We ran HSE06+D3(BJ) on cyclododecasulfur (sulfur) (+2.4% equibiaxial strain in (010), other strain components zero) and found that its calculated smallest direct gap is 3.422 eV.
When C4H5IN2O [P-1] is calculated with HSE06+D3, the calculated smallest direct gap is 4.943 eV.
We ran B3PW91 on PbH4 [I-43m, no. 217] and found that its calculated smallest direct gap is 7.105 eV.
When C26H26F2N2S3 [P-1, no. 2] is calculated with DSH, the calculated smallest direct gap is 2.309 eV.
We ran DFT-PBEsol on InGa2Al2P5 [I-4m2, no. 119] (-1.5% isotropic strain within the (001) plane) and found that its calculated smallest direct gap is 1.277 eV.
We ran TASK on AlB4N5 [I-4, no. 82] (uniaxial [001] strain of +1.5%) and found that its calculated smallest direct gap is 5.681 eV.
We ran PBEsol+D3(BJ) on CuTePSe [R3m, no. 160] (remark: doubtful: the gap is so narrow that the bands may be crossed or inverted) and found that its calculated smallest direct gap is 0.162 eV.
When CsPCl6 [F-43m, no. 216] is calculated with hybrid DFT (HSE06), the calculated smallest direct gap is 3.262 eV, the shear modulus (Hill average) is 1.53 GPa, the Young's modulus (Hill average) is 4.13 GPa, the elastic constant C11 is 5.73 GPa, the elastic constant C12 is 4.03 GPa and the elastic constant C44 is 2.26 GPa.